Simulation summary

According to MACE-MPA-0+D3(BJ) (machine-learned potential), cubic HfSrO$_3$ in No. 221 has an atomic volume of 14 Å^3/atom.

At the r2SCAN+D4 level, ZnCd$_2$S$_3$ in No. 44 (at 3 GPa) shows a minimum optical phonon frequency ω$_{min}$ at the Γ point (imaginary modes negative) of 45.77 cm⁻¹, an average high-frequency dielectric constant of 5.495 and a directionally averaged long-wavelength refractive index of 2.344.

At the r2SCAN meta-GGA level, a 2D sheet of YCl$_3$ (+1.5% biaxial strain in its plane) (remark: doubtful) shows a harmonic mean of the directional hole effective masses of 3.219 m_e.

According to DFT (PBEsol), NbScO$_4$ in No. 115 has an enthalpy of formation of -3.0 eV per atom.

At the PET-OMAD-S (machine-learned potential) level, Cu$_3$Mg$_3$P$_4$ in No. 215 shows an enthalpy of formation of -0.2 eV per atom.

According to PET-OMat-S (machine-learned potential), Hf$_3$As$_4$ in No. 220 has a polycrystalline longitudinal sound velocity of 4.271 km s⁻¹, a polycrystalline shear wave velocity of 2.215 km s⁻¹ and a Debye temperature (elastic) of 275.1 K.

According to DFT (PBEsol), MnO$_2$ in No. 58 (+3% uniaxial strain along [001]) has a magnetic moment per atom of 0.0 Bohr magnetons per atom.

At the DFT (PBE) level, As$_4$S$_3$Te$_3$ in No. 12 shows a calculated band gap E$_g$ of 0.0 eV.